{"compound": "Sr2Ga3Al", "space_group": "Cm", "method": "DFT-PBEsol", "enthalpy of formation [eV atom⁻¹]": -0.46}